Computed values

formula & system & functional & smallest eigenvalue of the on-site force-constant matrix of Ni [eV/Å²] & Ni self-force constant in the principal direction of intermediate stiffness [eV/Å²] & on-site force constant of Ni along the stiffest direction [eV/Å²] \\
\hline
aluminium nitride & interstitial nickel, q = +2, spin state 2S = 2 & PBEsol & 11.6 & 19.0 & 19.0 \\